WMo3C4 [Pmm2], +2.4% biaxial strain in the (001) plane; GGA-PBE; V/N: 11 Å³/atom
Na3F2Cl [C2/c]; r²SCAN; average electron effective mass: 0.50 m_e